First-principles data

[r2SCAN] Ge2Hf2Mo (space group P4/mbm, #127): volume = 17.3 Å³ per atom
[r2SCAN] KPt4Ge (space group P-6m2): electric field gradient Vzz at the K site = 0.76 10²¹ V/m², asymmetry parameter of the electric field gradient at the potassium site = 0.00, NQR transition frequency of potassium-39 = 0.55 MHz, magnitude of e²qQ/h for ³⁹K = 1.11 MHz
[DD-r2SCANH with spin-orbit coupling] BiBrS2Sr (space group Pnma, #62): energy by which the lowest direct gap exceeds the band gap with the DD-r2SCANH functional = 0.00 eV
[optB86b-vdW] indium(I) bromide (InBr) (space group Cmcm, #63): magnetization M = 0.00 μB/atom
[r2SCAN] Cs2Te4O9 (space group P1): heat of formation = -1.27 eV atom⁻¹
[r2SCAN, from the optical spectrum] Ag2ClCs2 (space group P4/mmm, #123): Drude plasma frequency = 3.95 eV
[HSE06] Tl2SiF6 (space group Fm-3m): calculated Eg (direct) = 6.05 eV
[r2SCAN] NiSc (space group Pm-3m, #221): room-temperature resistivity = 8.3 μΩ-cm
[r2SCAN] Bi2KS4Tl (space group P2/m, #10): mh* along the heaviest direction = 0.31 m_0, splitting between the top two valence bands at the VBM = 1.57 eV, minimum interband spacing to the next-higher band over near-edge electron states = 0.54 eV, minimum VB1–VB2 splitting over states near the VBM = 1.36 eV, magnitude of the exchange splitting of the conduction band edge = 0.00 eV, depth of the highest opposite-spin valence state below the valence band maximum = 0.00 eV
[HSE06] YPtP (space group P-6m2): volume = 18.8 Å³ per atom
[r2SCAN+rVV10] Cs4O3Pb (space group P2_1, #4): crystal density = 5.73 g/cc, energy relative to competing phases = 26 meV per atom, cohesive energy of the solid = 3.20 eV atom⁻¹
[r2SCAN] anticotunnite lithium sulfide: magnetization M = 0.00 μB/atom
[r2SCAN] CsNbO6W (space group Cc, #9): crystal density = 5.92 g/cc, energy relative to competing phases = -33 meV per atom, cohesive energy of the solid = 6.22 eV atom⁻¹
[r2SCAN+rVV10] Ba2HgO3 (space group R-3m, #166): magnetization M = 0.00 μB/atom
[r2SCAN] InK2Na3O4 (space group Pnnm, #58): magnetization M = 0.00 μB/atom
[r2SCAN] SrThO3 (space group Pnma): heat of formation = -3.63 eV atom⁻¹
[r2SCAN] AlIrO4 (space group Cmmm, #65): largest atom-resolved magnetic moment = 0.67 μ_B, magnetization = 0.00 T, absolute value of the spin polarization at EF = 0.0 %, magnetic energy difference ΔE = E_other − EFM (lowest-energy other order) = -84 meV per magnetic atom
[r2SCAN] RaV2N4 (space group I4/mmm): crystal density = 6.16 g/cc, cohesive energy of the solid = 5.37 eV atom⁻¹
[r2SCAN] Cu2O (space group Pn-3m): crystal density = 6.21 g/cc, energy relative to competing phases = 20 meV per atom, cohesive energy of the solid = 4.03 eV atom⁻¹; vs measured: density = 6.14 g/cm³ (298 K), cohesive energy = 1094.4 kJ/mol, or 3.7809 eV per atom (298.15 K, atomisation enthalpy at 298 K)
[r2SCAN+rVV10] CuHfSe5Ta (space group Cmc2_1, #36): crystal density = 7.16 g/cc, energy relative to competing phases = 40 meV per atom, cohesive energy of the solid = 5.07 eV atom⁻¹, D(EF) = 0.12 per eV per atom
[r2SCAN] Cl2O6V2Zr (space group P-3m1, #164): heat of formation = -2.61 eV atom⁻¹
[PBEsol with the coupling to phonons] Na3Ra5Pt (space group I4mm): γ = 12.96 mJ/(mol K²)
[r2SCAN] O5Rb4U (space group I4, #79), temperature: 300: relative weight of four-phonon processes in the scattering of heat-conducting phonons at 300 K (r2SCAN Boltzmann transport) = 10 %, mean free path above which phonons carry half of the heat at 300 K (Boltzmann transport, r²SCAN) = 23.0 nm
[r2SCAN+rVV10] Ca2ClP (space group R-3m, #166): crystal density = 2.43 g/cc, cohesive energy of the solid = 4.28 eV atom⁻¹